Mn2CrSO7 (P21) was studied in PBE+U, where its net magnetic moment μ equals 0.46 μ_B/atom. Within GGA-PBEsol, CrFeNiZn (P4mm, tetragonal) is found to have a net magnetic moment μ of 1.49 μ_B/atom. α-MnTe (P63/mmc) (+0.8% biaxial strain in the (0001) plane) was studied in WC, where its net magnetic moment μ equals 0.00 μ_B/atom. Hf$_{5}$FeSb$_{2}$ (I4/mcm, tetragonal) was studied in GGA-PBE, where its net magnetic moment μ equals 0.00 μ_B/atom. MnCoNi2 (F-43m) was studied in GGA-PBEsol, where its net magnetic moment μ equals 1.38 μ_B/atom. Within GGA-PBEsol, Mn$_{2}$Cu$_{3}$ (C2/m, monoclinic) ((001) in-plane biaxial strain of +2%) is found to have a net magnetic moment μ of 1.31 μ_B/atom. Within GGA-PBE, rhombohedral Cr2S3 (R-3) is found to have a net magnetic moment μ of 0.00 μ_B/atom. Fe$_{4}$Co$_{5}$Zn$_{3}$O$_{16}$ (P$\bar{4}$m2, tetragonal) was studied in r²SCAN, where its net magnetic moment μ equals 0.61 μ_B/atom. TiTaN$_{2}$O (Fmmm, orthorhombic) was studied in GGA-PBE, where its net magnetic moment μ equals 0.20 μ_B/atom. Within GGA-PBEsol, Ti$_{3}$Co$_{3}$SiGe$_{2}$ (P$\bar{6}$2c, hexagonal) is found to have a net magnetic moment μ of 0.00 μ_B/atom. Fe$_{7}$Co (Cmmm, orthorhombic) was studied in GGA-PBE, where its net magnetic moment μ equals 2.22 μ_B/atom. SbFeO$_{3}$ (R3c, rhombohedral) (ferromagnetic (0001) planes stacked antiferromagnetically) was studied in PW91, where its net magnetic moment μ equals 0.00 μ_B/atom. Sr$_{3}$CuVO$_{6}$ (R$\bar{3}$c, rhombohedral) was studied in r²SCAN, where its net magnetic moment μ equals 0.00 μ_B/atom. Within GGA-PBEsol, Fe2CoPd (P4/mmm) is found to have a net magnetic moment μ of 1.84 μ_B/atom. Fe$_{2}$Bi$_{2}$Pb$_{4}$O$_{13}$ (Imm2, orthorhombic) was studied in r²SCAN, where its net magnetic moment μ equals 0.38 μ_B/atom. CsCl-type BeCo was studied in r²SCAN, where its net magnetic moment μ equals 0.24 μ_B/atom.